Computed values

When monoclinic MgPd2ZnGa in #11 is calculated with DFT-r2SCAN, the Pd 4d PDOS per atom integrated over occupied states is 9.5, the barycentre of the filled part of the Pd 4d band referenced to the Fermi energy is -3.35 eV, the Zn 3d PDOS per atom integrated over occupied states is 10, the barycentre of the filled part of the Zn 3d band referenced to the Fermi energy is -7.51 eV, the Ga 4s PDOS per atom integrated over occupied states is 1.3 and the barycentre of the filled part of the Ga 4s band referenced to the Fermi energy is -6.74 eV.

We ran DFT-r2SCAN on monoclinic La2Cu2Si in #12 and found that its La 5d PDOS per atom integrated over occupied states is 2.2, its barycentre of the filled part of the La 5d band referenced to the Fermi energy is -1.94 eV, its La 4f PDOS per atom integrated over occupied states is 0.2, its barycentre of the filled part of the La 4f band referenced to the Fermi energy is -1.56 eV, its Cu 3d PDOS per atom integrated over occupied states is 9.7 and its barycentre of the filled part of the Cu 3d band referenced to the Fermi energy is -3.22 eV.

When orthorhombic BaLaNi2Ge4 in #38 is calculated with DFT-r2SCAN, the Ba 5p PDOS per atom integrated over occupied states is 5.9, the barycentre of the filled part of the Ba 5p band referenced to the Fermi energy is -12.98 eV, the La 5d PDOS per atom integrated over occupied states is 2.2, the barycentre of the filled part of the La 5d band referenced to the Fermi energy is -2.59 eV, the La 4f PDOS per atom integrated over occupied states is 0.2 and the barycentre of the filled part of the La 4f band referenced to the Fermi energy is -1.72 eV.

When monoclinic CaGa2GeO6 in #15 is calculated with DFT-r2SCAN, the Ge 4p PDOS per atom integrated over occupied states is 1.0, the germanium 4p band centre (filled states only, valence band top at zero) is -3.98 eV, the O 2p PDOS per atom integrated over occupied states is 5.0 and the oxygen 2p band centre (filled states only, valence band top at zero) is -2.20 eV.

We ran DFT-r2SCAN on tetragonal CuAuGa2Se4 in #121 and found that its Cu 3d PDOS per atom integrated over occupied states is 9.8, its barycentre of the filled part of the Cu 3d band referenced to the Fermi energy is -2.03 eV, its Au 5d PDOS per atom integrated over occupied states is 9.7, its barycentre of the filled part of the Au 5d band referenced to the Fermi energy is -3.61 eV, its Ga 4s PDOS per atom integrated over occupied states is 1.1 and its barycentre of the filled part of the Ga 4s band referenced to the Fermi energy is -7.91 eV.

When TaP4 in C2/c is calculated with DFT-r2SCAN, the Ta 5d PDOS per atom integrated over occupied states is 4.3, the barycentre of the filled part of the Ta 5d band referenced to the Fermi energy is -2.53 eV, the P 3p PDOS per atom integrated over occupied states is 3.4 and the barycentre of the filled part of the P 3p band referenced to the Fermi energy is -4.71 eV.

We ran DFT-r2SCAN on orthorhombic Y6In5Ga in #65 and found that its Y 4d PDOS per atom integrated over occupied states is 2.1, its barycentre of the filled part of the Y 4d band referenced to the Fermi energy is -2.09 eV, its In 5s PDOS per atom integrated over occupied states is 1.2, its barycentre of the filled part of the In 5s band referenced to the Fermi energy is -5.97 eV, its In 5p PDOS per atom integrated over occupied states is 2.2 and its barycentre of the filled part of the In 5p band referenced to the Fermi energy is -2.31 eV.

When monoclinic Y6Pt2AsSe3 in #12 is calculated with DFT-r2SCAN, the As 4p PDOS per atom integrated over occupied states is 4.0, the barycentre of the filled part of the As 4p band referenced to the Fermi energy is -2.91 eV, the Se 4p PDOS per atom integrated over occupied states is 4.7 and the barycentre of the filled part of the Se 4p band referenced to the Fermi energy is -4.27 eV.